the Bethe-Salpeter equation (on r2SCAN's bands) run on RbAuO2 (space group Cmcm) finished: E_b^BSE (lowest singlet exciton) = 2.157 eV, energy of the first non-dark singlet exciton relative to the lowest singlet = 760 meV, ΔE_ST = 447.0 meV
the Bethe-Salpeter equation (on r2SCAN's bands) run on TlF (space group P4/nmm) finished: E_b^BSE (lowest singlet exciton) = 0.273 eV, first bright exciton energy above S_1 = 0.000 meV, total oscillator strength of the first bright excitonic transition = 6.07 per nm³, first bright exciton's oscillator strength in its most strongly absorbed polarisation = 9.1 per nm³
the Bethe-Salpeter equation (on r2SCAN's bands) run on PbNiF8 (space group R-3) finished: E_b^BSE (lowest singlet exciton) = 2.005 eV, first bright exciton energy above S_1 = 1382 meV, total oscillator strength of the first bright excitonic transition = 0.12 per nm³, first bright exciton's oscillator strength in its most strongly absorbed polarisation = 0.4 per nm³, ΔE_ST = 565.2 meV
the Bethe-Salpeter equation (on r2SCAN's bands) run on W2O5Cl2 (space group Fmm2), gap: HSE06 finished: E_b^BSE (lowest singlet exciton) = 0.658 eV, first bright exciton energy above S_1 = 248 meV, total oscillator strength of the first bright excitonic transition = 0.14 per nm³, ΔE_ST = 273.9 meV
the Bethe-Salpeter equation (on r2SCAN's bands) run on AcHO (space group F-43m) finished: E_b^BSE (lowest singlet exciton) = 0.683 eV, first bright exciton energy above S_1 = 0.000 meV, total oscillator strength of the first bright excitonic transition = 6.61 per nm³, first bright exciton's oscillator strength in its most strongly absorbed polarisation = 6.6 per nm³, ΔE_ST = 210.2 meV
the Bethe-Salpeter equation (on r2SCAN's bands) run on Na9H4F5 (space group Immm) finished: E_b^BSE (lowest singlet exciton) = 1.652 eV, first bright exciton energy above S_1 = 0.000 meV, energy of the first non-dark singlet exciton relative to the lowest singlet = 0.000 meV, total oscillator strength of the first bright excitonic transition = 7.02 per nm³, first bright exciton's oscillator strength in its most strongly absorbed polarisation = 21.1 per nm³, ΔE_ST = 563.0 meV
the Bethe-Salpeter equation (on r2SCAN's bands) run on LiAgCeCl6 (space group P312) finished: E_b^BSE (lowest singlet exciton) = 1.039 eV, first bright exciton energy above S_1 = 160 meV, total oscillator strength of the first bright excitonic transition = 0.39 per nm³, first bright exciton's oscillator strength in its most strongly absorbed polarisation = 0.6 per nm³, ΔE_ST = 40.6 meV
the Bethe-Salpeter equation (on r2SCAN's bands) run on HgBO2 (space group C2) finished: E_b^BSE (lowest singlet exciton) = 0.987 eV, first bright exciton energy above S_1 = 0.000 meV, total oscillator strength of the first bright excitonic transition = 6.35 per nm³, first bright exciton's oscillator strength in its most strongly absorbed polarisation = 19.0 per nm³, ΔE_ST = 599.4 meV